DFT results

At the SevenNet-l3i5 (machine-learned potential) level, Mg2AlNbO6 (Fm-3m) (remark: without LO-TO splitting) shows a highest phonon wavenumber at q = 0 (without LO–TO splitting) of 955 cm-1.